HSE06 predicts that ZrAlCN (P3m1, No. 156) has a theoretical band gap of 1.52 eV.
HSE06 predicts that Cu3AuAl4O8 (R-3m, No. 166) has a theoretical band gap of 3.14 eV.
G0W0 with spin-orbit coupling predicts that LuMgAlSiO6 (Pc, No. 7) has a theoretical band gap of 8.89 eV.
HSE06+D3 predicts that Rb2BaO2 (P212121) has a theoretical band gap of 2.98 eV.
G0W0 with spin-orbit coupling gives lithium aluminum telluride (LiAlTe2) (R3, No. 146) a theoretical band gap of 3.65 eV.
GW (G0W0@r2SCAN) gives MgAl2Te4 (Pna21, No. 33) (start: r²SCAN) a theoretical band gap of 3.07 eV.
HSE06 gives Rb2Sb3 (Fmmm, No. 69) a theoretical band gap of 0.34 eV.
r2SCAN gives HfCo2Ni6Pt19Ag6Au2 (P-3m1, No. 164) a theoretical band gap of 0.00 eV.
HSE06 gives CuGaW2O8 (P2/c, No. 13) a theoretical band gap of 2.02 eV.
r2SCAN gives PbMg39O40 (C2/m) a theoretical band gap of 3.52 eV.
HSE06 predicts that Rb7Hg4TlTe4 (P-43m, No. 215) has a theoretical band gap of 1.62 eV.
G0W0 with spin-orbit coupling predicts that Tl4BrCl3 (Im-3m) has a theoretical band gap of 2.86 eV.
r2SCAN predicts that Cu15Sb4BTe20 (I-4, No. 82) has a theoretical band gap of 0.00 eV.
HSE06 predicts that CaAlSbTe (P63mc, No. 186) has a theoretical band gap of 1.55 eV.
DD-r2SCANH with spin-orbit coupling predicts that GeSeS (C2/c, No. 15) has a theoretical band gap of 3.18 eV.
evGW0 predicts that Ca2SeS (P-6m2) has a theoretical band gap of 4.69 eV.